Simulation summary

Co₄Ni in I4/m was studied in PBEsol, where its volume per atom equals 10.4 Å^3/atom.

LaPdIn in P-62m was studied in r²SCAN, where its volume per atom equals 24.2 Å^3/atom.

Pb₅MgTe₃Se₃ in P4/mmm was studied in PET-OMat-S (machine-learned potential), where its volume per atom equals 31.7 Å^3/atom.

CuMnO2F2 in Cmmm was studied in r2SCAN+rVV10, where its volume per atom equals 11.1 Å^3/atom.

Li₃Hg₂In₃Se₃S₅ in P1 was studied in vdW-DF2, where its volume per atom equals 26.9 Å^3/atom.

Hf₃Ru₃Ge₂Si in P-62m was studied in HSE06, where its volume per atom equals 15.8 Å^3/atom.

Within PBEsol, WRh2 in Fmmm (remark: doubtful: it relaxed to a cell whose proportions differ from the given one's by over 8%) is found to have a volume per atom of 14.2 Å^3/atom.

Ti₅Pt in Cmmm was studied in PBEsol, where its volume per atom equals 15.9 Å^3/atom.